cubic germanium [Fd$\bar{3}$m], full 60° dislocation, Burgers vector 1/2⟨110⟩, line along ⟨110⟩, glide plane (111), core structure: glide set, with a 5/7 ring and a single period, dipole array with cores 20 Å apart by r2SCAN meta-GGA (remark: not checked against measurements; the cell has little or no gap, so it may not be converged) -> line energy (core and elastic parts) 1.014 eV/Å